First-principles data

Hf2Zr2S5Te3 (space group Pm, monoclinic), -3.6% uniaxial strain parallel to [001]; rev-vdW-DF2; volume: 25 Å³ per atom
Cd3Hg2S5 (space group Imm2, orthorhombic), (001) biaxial strain, ε = +0.75%; DFT-HSE06; volume: 26 Å³ per atom
Sc4RuFe (space group I422, tetragonal), pressurized to 4 GPa; PET-OMat-S (machine-learned potential); volume: 19 Å³ per atom
Ga2AlB2N5 (space group R3m, rhombohedral), pressurized to 3 GPa; DFT-r2SCAN; volume: 9 Å³ per atom
Y4Al5Zn (space group Amm2, orthorhombic), -0.5% uniaxial strain parallel to [100]; DFT-r2SCAN; volume: 22 Å³ per atom
Rb2NaNF6 (space group Fm-3m, cubic); PET-MAD-S 1.6 (machine-learned potential); volume: 14 Å³ per atom
YRu2Li3 (space group P6/mmm, hexagonal); DFT-PBEsol; volume: 16 Å³ per atom
HfWO4 (space group P4/nmm, tetragonal); DFT-r2SCAN; volume: 10 Å³ per atom
Nb6Mo (space group C2/m); DFT-r2SCAN; volume: 18 Å³ per atom
AgSnBi (space group P42/mmc); DFT-PBEsol; volume: 27 Å³ per atom
BaPb2Te2Se (space group Immm, orthorhombic); DFT-r2SCAN; volume: 36 Å³ per atom
Ga3SbAs4 (space group P3m1, trigonal); MACE-MPA-0 (machine-learned potential); volume: 26 Å³ per atom
CTe2 (space group Cmce); DFT (LDA) (remark: doubtful: it relaxed to a cell whose proportions differ from the given one's by over 8%); volume: 28 Å³ per atom
ZnC2N2S2 (space group C2/c); PET-OMAD-S (machine-learned potential); volume: 17 Å³ per atom
Zr6MnSn2 (space group P-62m, hexagonal), pressurized to 2 GPa; DFT-r2SCAN; volume: 21 Å³ per atom
Lu2ScNbO7 (space group Cmcm, orthorhombic); DFT-r2SCAN; volume: 12 Å³ per atom